crystal, space group, system, functional, remark, result
a-InGaZnO₄ model prepared by cooling at 3 K/ps, -, H on metal at an O vacancy holding one H (charge -1; with two electrons trapped on metals), LAK on r2SCAN geometries, "such values missed their lab check, which had only other elements; a learned potential made the glass; some sites may ionize in a larger cell; some sites include a lasting rearrangement of the glass; most sites are probably less stable than at charge +1", "absolute ²H quadrupole coupling constant C_Q, averaged over 19 sites 0.063 MHz; smallest absolute ²H quadrupole coupling constant C_Q among 19 sites 0.040 MHz; largest ²H NMR quadrupolar coupling magnitude C_Q in a set of 19 sites 0.094 MHz; 1σ spread in the magnitude of C_Q(²H) across 19 sites 0.017 MHz; size of the quadrupole coupling C_Q of ²H (mean over the 3 sites where it's bonded to 1 Ga) 0.089 MHz; size of the quadrupole coupling C_Q of ²H (mean over the 4 sites where it's bonded to 1 Ga and 1 Zn) 0.072 MHz"
CH₂C(O)CHCO* on Rh(111), -, -, rev-vdW-DF2, -, minimum adsorbate–surface C–Rh distance 2.04 Å; minimum adsorbate–surface O–Rh distance 2.06 Å; maximum C-H bond length within the adsorbate 1.10 Å; longest C-C bond length in the adsorbate 1.48 Å; maximum C-O bond length within the adsorbate 1.33 Å
zirconium monosilicide, No. 63, "Siᵢ center, in an interstitial hole (non-split), lowest formation energy among the sites found", r2SCAN + dilute-defect thermodynamics, not checked against measurements, "E_f^eff (300 °C, stoichiometric) 4.68 eV; effective formation energy at 300 °C with 0.2 at.% excess Si 3.03 eV; effective formation energy at 300 °C with 0.2 at.% excess Zr 6.95 eV"
bare TiN(100), -, "RuO4 adsorbed on a full inhibitor layer of isopropanol (bound by iPrOH → C3H7O* + ½ H2; 5.0 per nm²), 1.78 nm² cell", r2SCAN+rVV10, not checked against measurements, "energy of molecular adsorption, with negative values meaning bound -5.04 eV"
"shorted SrVO₃(001)/BaTiO₃(001)/SrVO₃(001) MFM stack (tetragonal P4mm ferroelectric, SrO electrode termination)", -, "17 cation-containing layers, TiO₂ facing the electrodes, cubic SrVO₃ perovskite strained into registry with the film, atomically abrupt, monodomain", LDA on r2SCAN+rVV10 geometries, "not checked against measurements; sensitive to spin; carriers spilled into the film in r2SCAN+rVV10, so barriers and fields reflect a pinned band edge, not the interface", "E⊥ in the film (normal to the film plane, negative if opposing P) -1.6 MV/cm"
Ru(0001) (clean surface), -, "C atom (bonded to 3 H and C; one of 2 alike) of intact adsorbed Ru(EtCp)2, adsorbed at a surface density of 0.99 × 10¹⁴ per cm²", RPBE ΔSCF on r2SCAN+rVV10 geometries, "its lab check passed, but had no case like this; at best metastable, as a reacted form is lower", "C 1s BE (vs. EF, one-point calibration to experiment) 284.99 eV"
elemental silicon, No. 227, "(111)[112̄] shear superimposed on a constant hydrostatic tensile stress of 2 GPa, other stress components relaxed, stress and strain relative to the hydrostatic state", PBEsol, not checked against measurements, ideal shear strength τ_max (first peak of true stress vs. strain) 7.03 GPa; engineering shear strain γ at the ideal shear strength 28 %
"shorted parallel-plate capacitor made of (0001)-oriented WZ Al₀.₆₇Sc₀.₃₃N and (111)-oriented, titanium-terminated TiN electrodes", -, "10 cation layers thick, ordered alloy with minority cations in zigzag chains, rock-salt TiN strained to match the film, abrupt interfaces, single domain", r2SCAN+rVV10, the same calculation in HSE06 missed its lab check; the electrode is strained by up to 5.6%, Φn (P pointing away from the interface) 0.70 eV; electron Schottky barrier height with polarization pointing toward the interface 1.79 eV; depth of the valence-band maximum below the electrode Fermi level (P away from the interface) 2.68 eV; hole SBH at the interface on the head side of the polarization vector 1.59 eV
disilicon dinitride oxide, No. 36, "V_N–Hᵢ center, charge -1, spin 1/2, about C1 symmetry, nucleus: Si with 1 O at 1.65 Å, 2 N at 1.75 to 1.77 Å and 1 Si at 2.52 Å, 3.11 Å from the atom with the most spin", r2SCAN on HSE06 geometries, this charge is never the stable one, local spin population from Voronoi analysis 0.147 electrons
Al(CH₃)₂ClF_ads → Al(CH₃)₂F_ads + Cl_ads on aluminum-terminated Al₃Ta(110), -, -, rev-vdW-DF2, -, "dTS(Al-Cl), breaking bond 2.77 Å; ν_imag of the transition state (magnitude, slab frozen) 65 1/cm; q_ads(TS), net Bader charge -1.02 e; ΔE_ZPE‡ for the forward reaction -0.02 eV"
amorphous Al2O3 with 7.2 OH per nm², -, "Mo(CO)6 adsorbed on a full inhibitor layer of methanethiol (bound by MeSH + OH* → CH3S* + H2O; 4.5 per nm²), less one molecule per cell,, 1.11 nm² cell, gas at 10 Pa", transition-state theory on ωB97M-V//r2SCAN+rVV10, not checked against measurements; one patch of a glass that a learned potential made; the slab has a lower form; with estimated vibrations, "log10 of the equilibrium fractional coverage of the molecular (non-dissociated) precursor state at 250 °C, ignoring its reactions -5.8"
non-crystalline SiO₂ with 4.1 surface OH groups per square nanometer, -, "reaction Mo(CO)6 → Mo(CO)5* + CO at a full inhibitor layer of butylphosphonic acid (bound by BuPO3H2 + OH* → PC4H10O3* + H2O; 3.4 per nm²), in-plane cell area 1.45 nm², pressure of the gas 10 Pa", transition-state theory on optB88-vdW//r2SCAN+rVV10, "not checked against measurements; from a constrained structure, not a true saddle; one patch of a glass that a learned potential made; the slab has a lower form; with estimated vibrations", "log10 of the net rate per site in s⁻¹ at 150 °C, ignoring competing reactions -18.8; log10 of the net rate per site in s⁻¹ at 250 °C, ignoring competing reactions -15.3; log10 of the net rate per site in s⁻¹ at 350 °C, ignoring competing reactions -12.9"
monoclinic P21/c HfO₂ co-doped with La (6.25%) and Mo (3.12%) on the cation sublattice, -, "zero pressure, one Hf₂₉La₂MoO₆₄ SQS", r2SCAN+rVV10, not checked against measurements, energy relative to the polar o-phase (Pca2_1) -21.7 meV per formula unit
amorphous phase of Si₃N₄, -, "one Kr atom, closest guest–host pair Kr···N at 2.45 Å, in one cell's bottleneck, bounded by a ring of 6 Si plus 6 N and centred 1.71 Å from the nearest atom of the glass without the guest", PBE0-D3(BJ) on r2SCAN+rVV10 geometries, not checked against measurements; a learned potential made the glass; bonds of the glass change, "Ea for permeation (highest transition state on the easiest route through the glass vs. the free gas) 8.26 eV; ETS − E_min for diffusion (TS: highest point of the easiest path through the glass, min: lowest-energy site) 6.86 eV"
reactant complex of the gas-phase ligand exchange ScCp2Cl + AlH3 → ScHCp2 + AlH2Cl, -, in the singlet electronic state, r2SCAN-D4//ωB97X-D3(BJ), not checked against measurements, enthalpy relative to the separated reactants at 298 K -85.9 kJ/mol
corundum-type gallia, -, "C_Ga center, off-centre C configuration, q = +1, n_def = 1 × 10^20 cm^-3, phonon–electron scattering omitted, directional avg.", PBEsol (partly with r2SCAN force constants) + T-matrix and Boltzmann transport, the same calculation in r2SCAN missed its lab check on dopants that give free carriers; the defect's scattering is probably a little low, phonon thermal conductivity at 200 K 18.5 W/(m·K); phonon thermal conductivity at 400 K 9.31 W/(m·K); phonon thermal conductivity at 600 K 6.41 W/(m·K)
isolated slab with 5 metal-atom layers built from bulk ferroelectric Pca21 HfO₂ in the (111) orientation, -, "bulk P along [001], HCl surface density of 1 per 45 Å² on each of the two faces", r2SCAN on r2SCAN+rVV10 geometries, not checked against measurements; sensitive to the arrangement of H, vacuum level step across the film (positive-polarization side minus negative-polarization side) -2.36 eV
substitutional Nb on the W site with an adjacent H adatom in freestanding single-layer 2H-WSe₂, -, -, rev-vdW-DF2, the same atoms are lower as another defect; such values missed their lab check, (0/−) CTL above the VBM 1.76 eV; (0/−) CTL below the CBM -0.16 eV; position of the 0/-1 defect transition level relative to E_vac -3.55 eV
bare Pt(111), -, "surface Pt atom (bonded to 9 Pt, and to C of the adsorbate; 0.2 Å above the adsorbate-free surface's top heavy atom; one of 3 alike) beside the adsorbed product of the step Ru(dmbd)(CO)3 → C9H9O3Ru* + H* (Ru(dmbd)(CO)3 dissociates at a C-H bond of one of the diene's methyls; dmbd = 2,3-dimethylbutadiene), coverage 0.94 per nm²", r2SCAN ΔSCF on r2SCAN+rVV10 geometries, "its lab check passed, but had no case like this; the program warned about the relaxation's electronic state; the product may have lower forms", "Pt 4f7/2 BE (vs. EF, one-point calibration to experiment) 71.61 eV; Pt 4f7/2 BE shift from the substrate signal 0.55 eV; Pt 4f7/2 initial-state shift vs. the substrate line 0.16 eV; core-hole screening contribution to the Pt 4f7/2 BE shift relative to the substrate signal 0.39 eV"
an isolated pair of neutral Mn and Nb atoms, -, lowest electronic state found, scalar-relativistic r2SCAN, -, energy gap between the two lowest electronic configurations found at 0.35 Å 0.54 eV; energy gap between the two lowest electronic configurations found at 0.4 Å 0.03 eV; energy gap between the two lowest electronic configurations found at 0.45 Å 0.31 eV; energy gap between the two lowest electronic configurations found at 0.5 Å 0.75 eV; energy gap between the two lowest electronic configurations found at 0.6 Å 0.13 eV; energy gap between the two lowest electronic configurations found at 1.1 Å 0.87 eV
gas-phase reaction Ga(OiPr) → Ga(OH) + propene, -, -, CCSD(T)//PBE0-D3(BJ), not checked against measurements, reaction enthalpy at 298 K 54.1 kJ/mol
gaseous GeCl3(Me-amd), -, "Me-amd: N,N'-dimethylacetamidinato", PBE0-D3(BJ), -, "shortest Ge–Cl bond distance between the central atom and a ligand 2.155 Å; maximum Ge-Cl distance between the central atom and its ligands 2.199 Å; shortest Ge–N bond distance between the central atom and a ligand 1.898 Å; maximum Ge-N distance between the central atom and its ligands 2.088 Å; intrinsic atomic orbital (IAO) charge of the central Ge atom 1.11 e; q_Bader(Ge), central atom 2.08 e"
O dangling bond (backed by one Si) near the interface of SiO2 on Si(001), -, "4.0 Å into the amorphous SiO₂ from interface 1, EF at the VBM of Si, vs. H₂ molecules", r²SCAN, one site in one model; not checked against measurements, formation energy of the charge state -1 defect from the hydrogen-passivated site 1.97 eV
isolated slab with 3 metal-atom layers built from bulk ferroelectric Pca21 ZrO₂ in the (111) orientation, -, "polar axis along c, 4 H₂O adsorbed on each surface and 1 H⁺ transferred from the positive to the negative surface per 46 Å² cell", r2SCAN+rVV10, not checked against measurements, mean distance from OH to its 2 neighboring cations at the surface with negative polarization charge 2.23 Å; average Bader charge of OH coordinated to 2 cations on the negatively polarized surface -0.71 e; mean Bader charge of H2O bound to no cations (at the polarization's negative face) -0.01 e; average cation–H₂O bond length for 1-fold coordinated H₂O on the negative polar surface 2.38 Å; Bader charge averaged over H₂O species bonded to 1 cation at the surface with negative bound charge 0.00 e
ion-pair production in the gas phase (e + SF₃ → SF₂⁺ + F⁻ + e), -, -, PBE0-D3(BJ)//ωB97X-D3(BJ), not checked against measurements, minimum energy thermochemically required for the reaction at 0 K 9.26 eV
"near-interface V_N, SiO₂ on the polar faces of Al₀.₂₅Ga₀.₇₅N", -, "1.3 Å into the Al0.25Ga0.75N from interface 1, the metal face, (0001), of Al0.25Ga0.75N against SiO2, total charge +1, reaction: the N vacancy + H2 → 2 H on its cations", HSE06, one path at one site in one model; not checked against measurements, "ΔE‡ (forward) 1.19 eV; activation energy of the reverse reaction 1.64 eV; reaction energy, ΔE -0.45 eV"
a shorted capacitor of tetragonal (P4mm) KNbO3 (001) between Ir-ended IrAl(001) electrodes, -, "17 cation planes thick, ending in NbO2, CsCl-type IrAl strained to fit the film, abrupt single-domain model", r2SCAN+rVV10, "this method missed its lab check; the electrode is strained by up to 6.1%; sensitive to the k-mesh; carriers spilled into the film in r2SCAN+rVV10, so barriers and fields reflect a pinned band edge, not the interface; includes any change in the interface's bonding", "change in electron Schottky barrier height on polarization reversal (P away from minus toward the electrode) 0.65 eV; n-type SBH difference between polarization states (away from minus toward the electrode, scaled to large film thickness) 0.87 eV; screening length λ_eff 0.102 Å"
Be-doped polar orthorhombic Hf₀.₅Zr₀.₅O₂ (Pca2₁) with Be on 9.38% of cation sites and charge-compensating vacancies on 4.69% of O sites, -, "zero pressure, one Zr₁₅Hf₁₄Be₃O₆₁ SQS", r²SCAN, -, "average low-frequency dielectric constant at constant strain 23.0; static dielectric constant along the long a axis at fixed strain 21.4; εb at fixed strain (static) 22.9; low-frequency dielectric constant along [001], the polar axis, at constant strain 24.7"
gas-phase reaction AsH3 → AsH2 + H, -, -, a collision-limit estimate on r2SCAN-D4//PBE0-D3(BJ), not checked against measurements, "log10(k∞,max/s⁻¹) at 200 °C -16.7; log10(k∞,max/s⁻¹) at 300 °C -10.8; log10(k∞,max/s⁻¹) at 400 °C -6.7"
GaIrLi₂, No. 216, r²SCAN geometry, r2SCAN + Boltzmann transport with a constant mean free path, "this method missed its lab check; the mean Hall coefficient's sign depends on the scattering that is assumed; the bands' parts of the mean Hall coefficient nearly cancel, so unequal scattering could change even its sign", ordinary low-field Hall coefficient RH at 295 K (negative for electrons) -0.456 ×10⁻¹⁰ m³/C
SiHN(C(CH₃)(NCH₃))(CH₃) adsorbate on Si-terminated CoSi₂(111), -, -, rev-vdW-DF2, -, minimum adsorbate–surface N–Si distance 1.90 Å; minimum adsorbate–surface Si–Co distance 2.20 Å; shortest bond from adsorbate Si to surface Si 2.31 Å; maximum C-N bond length within the adsorbate 1.47 Å; adsorbate C–C bond length 1.50 Å; intra-adsorbate N–Si bond length 1.83 Å
gaseous methanesulfonic acid (MeSO3H), -, "S atom (bonded to 3 O and C), free molecule", r2SCAN+rVV10, -, d_min(S–O) 1.42 Å; longest S-O bond distance 1.61 Å; interatomic distance between bonded S and C atoms 1.77 Å